Crystal & Space group & Theory & Result \\
\hline
Zr2Te3 & C2/m & r2SCAN & K$_{0}$ 52 GPa \\
Nb$_{2}$ReB$_{2}$ & No. 127 & the bands' velocities (r²SCAN, with PBEsol's spin-orbit correction) & unscreened plasma frequency ω$_{p}$ from the r²SCAN functional 4.25 eV \\
Mg$_{3}$Al$_{2}$S$_{6}$ & No. 146 & r²SCAN+rVV10 & K$_{0}$ 44 GPa \\
La5Sb4Te & Immm & r²SCAN+rVV10 & V/N 34.6 A^3/atom \\